crystal; symmetry; case; theory; remark; formation energy from the elements [eV per atom]
ZnCuAg3; No. 8; -; HSE; doubtful: it includes the strain energy of another functional's geometry; 0.01
SrAuO2; No. 12; -; HSE; -; -1.53
Mg3Sn3Se2Te4; No. 12; -; r²SCAN; -; -0.67
Nb4CrCuB4; P4/m; -; DFT-LDA; -; -0.62
Tl2NbBr6; No. 12; -; LAK; doubtful: it includes the strain energy of another functional's geometry; -1.25
NaCu2InTiSe4; No. 111; -; r²SCAN; -; -0.76
CoAl2; No. 139; -; RPA@r2SCAN; -; -0.36
B5P2AsSb2; No. 1; P1 configuration, 44% heteroatomic pairs; AM05; doubtful: it includes the strain energy of another functional's geometry; 0.03
Li3BiO4; I-42m; -; r2SCAN-L; -; -1.63
MgTiTe2; P63/mmc; -; PET-OMat-S (machine-learned potential); -; -0.65
Na2LiSbS4; No. 5; -; MACE-MPA-0 (machine-learned potential); -; -0.76
La2AgHg; No. 225; -; RPA@r2SCAN; -; -0.34
Rh4Ni2In2BC; No. 139; -; WC; doubtful: it includes the strain energy of another functional's geometry; -0.24
Pd4Ag2MgZn; No. 123; -; optB86b-vdW; -; -0.39
In2Se5; No. 9; -; r2SCAN+D3(BJ); -; -0.47
CoPdSi4; No. 166; -; r2SCAN+rVV10; doubtful: it includes the strain energy of another functional's geometry; -0.32